Calculated properties

| formula | case | theory | remark | result |
|---|---|---|---|---|
| SiCH3* + H* → CH4* + Si* step on the Co/Si-terminated (100) facet of CoSi | - | optB88-vdW//rev-vdW-DF2 | the same calculation in rev-vdW-DF2 missed its lab check | activation barrier from the separately adsorbed reactants 1.68 eV |
| SiH2Cl2* → SiH2Cl* + Cl* on Mo(110) | - | optB88-vdW//rev-vdW-DF2 | the same calculation in rev-vdW-DF2 missed its lab check; it probably has a faster way to split | activation barrier from the adsorbed reactant 0.01 eV; energy of the transition state relative to the gas-phase reactant -2.42 eV |
| the (30-32)[1-210] symmetric tilt grain boundary in hcp Zr | - | RPBE | not checked against measurements; a lower structure may exist; may depend on the cell's size | work of separation 2.56 J/m² |
| pristine Ru(0001) | C atom (bonded to H, 2 C and Hf; one of 5 alike) of intact adsorbed HfCp(NMe2)3, surface concentration Γ = 0.99 nm⁻² | r2SCAN ΔSCF on r2SCAN+rVV10 geometries | not checked against measurements | initial-state part of the C 1s shift (relative to C bonded to H, 2 C and Hf in gaseous HfCp(NMe2)3, after adding the adsorbate-free surface's work function) 1.95 eV |